CoSmSi2 [Cmcm] / r2SCAN / PDOS(E_F) of samarium 5d orbitals per eV per atom of Sm 0.50 / PDOS(E_F) of cobalt 3d orbitals per eV per atom of Co 0.74 / PDOS(E_F) of silicon 3p orbitals per eV per atom of Si 0.21
Ru3Y5 [I4/mcm] / r2SCAN / PDOS(E_F) of yttrium 4d orbitals per eV per atom of Y 0.62 / PDOS(E_F) of ruthenium 4d orbitals per eV per atom of Ru 0.72
Sc6RhSe2 [P-62m] / r2SCAN / PDOS(E_F) of scandium 3d orbitals per eV per atom of Sc 1.04 / PDOS(E_F) of rhodium 4d orbitals per eV per atom of Rh 0.39 / PDOS(E_F) of selenium 4p orbitals per eV per atom of Se 0.046
Au5Y4Ca [P4/mmm] / r2SCAN / PDOS(E_F) of calcium 3d orbitals per eV per atom of Ca 0.40 / PDOS(E_F) of yttrium 4d orbitals per eV per atom of Y 0.69 / PDOS(E_F) of gold 5d orbitals per eV per atom of Au 0.076